Compound  Symmetry  Theory  Result
Zn4AuCu15  P4/mmm  r²SCAN  interband ε2 (0.5 eV) 62; interband ε2 (0.75 eV) 20; interband ε2 (1 eV) 8.8; interband ε2 (1.25 eV) 5.0; interband ε2 (1.5 eV) 3.1; interband ε2 (2 eV) 4.4
InZr2Y  Cmcm  r²SCAN  interband ε2 (0.5 eV) 62; interband ε2 (0.75 eV) 51; interband ε2 (1 eV) 39; interband ε2 (1.25 eV) 28; interband ε2 (1.5 eV) 24; interband ε2 (2 eV) 13
Al3ZnY2  P63/mmc  r²SCAN  interband ε2 (3 eV) 17; interband ε2 (5 eV) 8.2
GaCuRhTi  F-43m  r²SCAN  interband ε2 (3 eV) 19; interband ε2 (5 eV) 9.8
Sc4InSnN  Cmcm  r²SCAN  interband ε2 (3 eV) 13; interband ε2 (5 eV) 9.6
GaMn3Cr2  P4/mmm  r²SCAN  interband ε2 (0.5 eV) 56; interband ε2 (0.75 eV) 39; interband ε2 (1 eV) 23; interband ε2 (1.25 eV) 21; interband ε2 (1.5 eV) 20; interband ε2 (2 eV) 14
Cu2La3S6  I4/mmm  r²SCAN  interband ε2 (3 eV) 5.7; interband ε2 (5 eV) 11
Au4Ca2SrBa  R-3m  r²SCAN  interband ε2 (3 eV) 6.2; interband ε2 (5 eV) 5.3